Formula, Space group, Case, Functional, "Near-Fermi-level density of states (DOS, window half-width ≈ 0.4 eV) [states/eV per atom]"
AlCTi2 MAX phase, P6_3/mmc, -, LDA, 0.405
ZrTaSi, P4/nmm, "neutral B interstitial, 24-atom cell", HSE03+SOC, 0.363
tetragonal intermetallic TiRh4Zn2Al, P4/mmm, -, HSE06, 0.190
rhombohedral B13C2, R-3m, "N_B center (next to 6 B), 1.92% N substitution", LDA, 0.143